According to r2SCAN meta-GGA, Cd$_5$HgTe$_6$ [P1] has an a-axis length of 6.561 Å, a lattice parameter b of 8.034 Å and a c lattice constant of 9.275 Å.
According to r2SCAN meta-GGA, Sc4AsTe3 [Cmmm] has an a-axis length of 8.261 Å, a lattice parameter b of 11.60 Å and a c lattice constant of 4.058 Å.
At the r2SCAN meta-GGA level, W3Pd13 [Amm2] shows an a-axis length of 7.622 Å, a lattice parameter b of 7.924 Å and a c lattice constant of 7.908 Å.
At the DFT (PBEsol) level, CsYbCoS3 [Cmcm] (remark: doubtful) shows an a-axis length of 3.875 Å, a lattice parameter b of 14.45 Å and a c lattice constant of 10.71 Å.
At the r2SCAN meta-GGA level, a S$_\text{O}$ center (6-fold site) in La$_2$CuO$_4$ (lanthanum cuprate) [Cmce] (1 in 16) shows an a-axis length of 5.539 Å, a lattice parameter b of 13.20 Å, a c lattice constant of 5.553 Å, an average distance from the dopant site to its 2 nearest neighbors of 2.095 Å and a relative change in volume per atom of 6.510 %.
According to DFT (PBEsol), an I$_\text{Te}$ center (4-fold site) in V$_4$AgTe$_8$ [I$\bar{4}$m2] (1 in 16) has an a-axis length of 7.718 Å, a c lattice constant of 10.94 Å, an average distance from the dopant site to its 4 nearest neighbors of 2.822 Å and a relative change in volume per atom of 0.935 %.
At the r2SCAN meta-GGA level, P substituting for Ge (site 3 of 10) in Ge10Si5C [Pm] (1 in 20) shows an a-axis length of 6.622 Å, a lattice parameter b of 3.908 Å, a c lattice constant of 12.64 Å, an average distance from the impurity site to its closest neighbour of 1.772 Å and a relative change in volume per atom of 0.526 %.
At the HSE06 hybrid DFT level, ordered Ba$_{0.5}$Sr$_{5.5}$TiO$_8$ [Pmmm] shows an a-axis length of 7.066 Å, a lattice parameter b of 7.155 Å and a c lattice constant of 10.08 Å.